Calculated properties

crystal; symmetry; system; theory; density of states within about 0.2 eV of the Fermi level [states/eV per atom]
Ti2RuCoSi2(100) slab; Pmn21; slab thickness = 5.7 Å; hybrid DFT (HSE06); 0.308